DFT results

[DFT (r2SCAN)] w-AlN, uniform switching path through layered-hexagonal, (0001) film, ε_biax = +1% (remark: the same calculation in r2SCAN+rVV10 missed its lab check; real films switch at far lower fields): Ec (intrinsic, max. path slope, forward) = 36.0 MV/cm, Ec (intrinsic, max. path slope, backward) = 35.9 MV/cm
[DFT (r2SCAN)] polar orthorhombic (Pca21) ZrO2 with Co on 6.25% of the cation sites and compensating vacancies on 3.12% of the O sites, zero pressure, single Zr30Co2O62 SQS realization, uniform (no nucleation or domain walls) switching through the tetragonal phase (remark: the same calculation in r2SCAN+rVV10 missed its lab check; probably an upper bound; real films switch at far lower fields): Ec (intrinsic, max. path slope, forward) = 7.1 MV/cm, Ec (intrinsic, max. path slope, backward) = 3.3 MV/cm
[DFT-PBEsol] polar orthorhombic ZrO2 (space group 29) with a cation-site Ge fraction of 6.25%, (111) film, -1% biaxial strain, Zr30Ge2O64 SQS cell, homogeneous polarization switching with polar and spacer layers interchanged (remark: the same calculation in r2SCAN+rVV10 missed its lab check; real films switch at far lower fields): Ec (intrinsic, max. path slope, forward) = 5.5 MV/cm, Ec (intrinsic, max. path slope, backward) = 5.5 MV/cm
[DFT (r2SCAN)] polar orthorhombic HfO2 (space group 29) with a cation-site Ce fraction of 6.25%, (111) film, -3% biaxial strain, Hf30Ce2O64 SQS cell, homogeneous polarization switching with polar and spacer layers interchanged (remark: the same calculation in r2SCAN+rVV10 missed its lab check; real films switch at far lower fields): Ec (intrinsic, max. path slope, forward) = 8.2 MV/cm, Ec (intrinsic, max. path slope, backward) = 7.6 MV/cm